Computed values

formula & case & functional & remark & result \\
\hline
SiHCl$_{3}$ adsorbate on the Si-terminated (011) surface of PtSi (axis setting b < a < c) precovered with 15.8 Si atoms per nm² & 1.58 nm² cell & rev-vdW-DF2 & the search may have missed a lower arrangement of the layer & total net Bader charge summed over the adsorbate atoms -0.05 e; ΔWF on adsorption 0.08 eV; wavenumber of the stiffest harmonic adsorbate mode 2203 cm⁻¹ \\
HI on MeCp-covered Ru(0001) (MeCp coverage 1.9 nm⁻²) & 1.59 nm² cell & rev-vdW-DF2 & - & total net Bader charge summed over the adsorbate atoms -0.06 e; ΔWF on adsorption -0.09 eV; wavenumber of the stiffest harmonic adsorbate mode 1273 cm⁻¹ \\
MoF$_{5}$ adsorbed on Si-terminated Mo$_{3}$Si(110) precovered with 14.8 F per nm² & 1.35 nm² cell & rev-vdW-DF2 & the surface itself rearranges; an adsorbed state may be short-lived; the layer has a lower arrangement that the search missed; may include a further rebuilding of the surface & total net Bader charge summed over the adsorbate atoms -0.25 e; ΔWF on adsorption -0.02 eV; wavenumber of the stiffest harmonic adsorbate mode 694 cm⁻¹ \\
H$_{2}$ on MeCp-covered Rh(111) (MeCp coverage 2.5 nm⁻²) & 1.57 nm² cell & rev-vdW-DF2 & an adsorbed state may be short-lived; only a state on top of the layer, and a chemisorbed one may have been missed; it may split as it lands & total net Bader charge summed over the adsorbate atoms 0.00 e; ΔWF on adsorption 0.01 eV; wavenumber of the stiffest harmonic adsorbate mode 4278 cm⁻¹ \\
Cl$_{2}$ on the rutile SnO$_{2}$ (110) surface, bare & coverage 0.78 per nm², intact & r2SCAN+rVV10 & at best metastable, as a reacted form is lower in r2SCAN+rVV10 & q$_{ads}$ (Bader, net) -0.07 e; ΔE$_{vac}$ on adsorption -0.13 eV \\
Ir(EtCp)(chd) adsorbed on Ir(111) precovered with 5.6 CO per nm² & 1.61 nm² cell, chd: 1,3-cyclohexadiene & rev-vdW-DF2 & - & total net Bader charge summed over the adsorbate atoms 0.44 e; ΔWF on adsorption -1.37 eV; wavenumber of the stiffest harmonic adsorbate mode 3148 cm⁻¹ \\
cyclo[C(CCH2)CHCHCHCH] adsorbed on Ru/Si-terminated CsCl-type RuSi(110) precovered with 14.4 Si per nm² & 0.97 nm² cell & rev-vdW-DF2 & - & total net Bader charge summed over the adsorbate atoms -2.42 e; ΔWF on adsorption -0.50 eV; wavenumber of the stiffest harmonic adsorbate mode 3110 cm⁻¹ \\
atomic H adsorbed on Al-terminated RuAl(100) precovered with 1.9 dmbd per nm² & 1.61 nm² cell, dmbd: 2,3-dimethylbutadiene & rev-vdW-DF2 & - & total net Bader charge summed over the adsorbate atoms -0.41 e; ΔWF on adsorption -0.02 eV; wavenumber of the stiffest harmonic adsorbate mode 1929 cm⁻¹ \\
NbI$_{5}$ adsorbed on the Si-terminated NbSi$_{2}$(10$\bar{1}$2) surface precovered with 13.7 Si atoms/nm² & 1.53 nm² cell & rev-vdW-DF2 & the surface itself rearranges; the layer has a lower arrangement that the search missed & total net Bader charge summed over the adsorbate atoms -0.62 e; ΔWF on adsorption 0.42 eV; wavenumber of the stiffest harmonic adsorbate mode 206 cm⁻¹ \\
Ta(NMe2)5 adsorbed on Si(111), with one Cl on each top Si atom & coverage 0.87 per nm², intact & r2SCAN+rVV10 & the gap nearly closes, so it's sensitive to the cell and method & q$_{ads}$ (Bader, net) 0.04 e; ΔE$_{vac}$ on adsorption -0.34 eV \\
Al(CH3)I adsorbed on Al-terminated D023-ZrAl3(110) & - & rev-vdW-DF2 & some starts fell apart, so it may be short-lived & total net Bader charge summed over the adsorbate atoms -0.50 e; Δφ on adsorption at 1.47 nm² per adsorbate 0.16 eV; wavenumber of the stiffest harmonic adsorbate mode 3007 cm⁻¹ \\
CH4 adsorbed on Si-terminated MnP-type RhSi(011) (axes b < a < c) precovered with 8.8 CH3 per nm² & 1.58 nm² cell & rev-vdW-DF2 & the layer rearranges into a lower form than its reference; the search may have missed a lower arrangement of the layer & total net Bader charge summed over the adsorbate atoms 0.00 e; ΔWF on adsorption -0.01 eV; wavenumber of the stiffest harmonic adsorbate mode 3058 cm⁻¹ \\
WF$_{6}$ on Ge(100)-(2×1) where every dimer carries one SH on one atom and one H on the other, the SH always on the same side of the row & coverage 0.78 per nm², intact & r2SCAN+rVV10 & the gap nearly closes, so it's sensitive to the cell and method & q$_{ads}$ (Bader, net) -0.08 e; ΔE$_{vac}$ on adsorption 0.00 eV \\
SiH4 adsorbed on Si-terminated CoSi2(111) precovered with 3.4 (EtCp) per nm² & 1.49 nm² cell & rev-vdW-DF2 & the layer has a lower arrangement that the search missed & total net Bader charge summed over the adsorbate atoms 0.00 e; ΔWF on adsorption 0.05 eV; wavenumber of the stiffest harmonic adsorbate mode 2197 cm⁻¹ \\
atomic Cl on Al$_{3}$Ti(110), Al termination, precovered by 11.4 Cl per nm² & 1.4 nm² cell & rev-vdW-DF2 & the surface itself rearranges; the layer rearranges into a lower form than its reference; an adsorbed state may be short-lived; may include a further rebuilding of the surface & total net Bader charge summed over the adsorbate atoms -0.82 e; ΔWF on adsorption 0.10 eV; wavenumber of the stiffest harmonic adsorbate mode 230 cm⁻¹ \\
pyridine adsorbed on GaN(0001), with three Cl for every four top Ga atoms & coverage 0.95 per nm², intact & r2SCAN+rVV10 & the slab has an unscreened polarization field & q$_{ads}$ (Bader, net) 0.02 e; ΔE$_{vac}$ on adsorption -0.12 eV \\
HCOO on I/Mo(321) at an I precoverage of 5.4 atoms/nm² & 1.11 nm² cell & rev-vdW-DF2 & the layer rearranges into a higher form than its reference, and a lower one may exist & total net Bader charge summed over the adsorbate atoms -0.72 e; ΔWF on adsorption -0.17 eV; wavenumber of the stiffest harmonic adsorbate mode 2973 cm⁻¹ \\
SiHF$_{2}$ adsorbed on the Si-terminated HfSi(210) surface (b < c < a) & - & rev-vdW-DF2 & - & total net Bader charge summed over the adsorbate atoms -0.67 e; Δφ on adsorption at 1.07 nm² per adsorbate 0.41 eV; wavenumber of the stiffest harmonic adsorbate mode 2085 cm⁻¹ \\
CO$_{2}$/bixbyite-Y$_{2}$O$_{3}$(111) (clean surface) & coverage 0.52 per nm², intact & r2SCAN+rVV10 & - & q$_{ads}$ (Bader, net) -0.31 e; ΔE$_{vac}$ on adsorption 0.50 eV \\
CO/CoAl(110) adsorption system (Al/Co-terminated, 5.5 AlCl/nm² preadsorbed) & 0.91 nm² cell & rev-vdW-DF2 & - & total net Bader charge summed over the adsorbate atoms -0.35 e; ΔWF on adsorption 0.08 eV; wavenumber of the stiffest harmonic adsorbate mode 1934 cm⁻¹ \\
SiI3OCH(CH2N(CH3)2)(CH3) adsorbed on Ni/Si-terminated NiSi(111) precovered with 10.4 O per nm² & 1.54 nm² cell & rev-vdW-DF2 & the surface itself rearranges; the layer rearranges into a lower form than its reference; an adsorbed state may be short-lived; the layer has a lower arrangement that the search missed; may include a further rebuilding of the surface & total net Bader charge summed over the adsorbate atoms 0.12 e; ΔWF on adsorption -1.08 eV; wavenumber of the stiffest harmonic adsorbate mode 3076 cm⁻¹ \\
AlH3(N(CH3)3) adsorbed on Al/Ni-terminated NiAl(110) precovered with 3.0 Me-amd per nm² & 1.64 nm² cell, Me-amd: N,N'-dimethylacetamidinate & rev-vdW-DF2 & - & total net Bader charge summed over the adsorbate atoms 0.01 e; ΔWF on adsorption 0.03 eV; wavenumber of the stiffest harmonic adsorbate mode 3051 cm⁻¹ \\
CO adsorbed on bare 4H-SiC(11-20) & coverage 0.93 per nm², intact & r2SCAN+rVV10 & - & q$_{ads}$ (Bader, net) -1.30 e; ΔE$_{vac}$ on adsorption 0.14 eV \\
SiMe3Cl adsorbed on GaAs(110), with one OH on each top Ga and one H on each top As & coverage 0.74 per nm², intact & r2SCAN+rVV10 & the surface is metastable, as it has a lower form; at best metastable, as a reacted form is lower in r2SCAN+rVV10 & q$_{ads}$ (Bader, net) 0.01 e; ΔE$_{vac}$ on adsorption -0.25 eV \\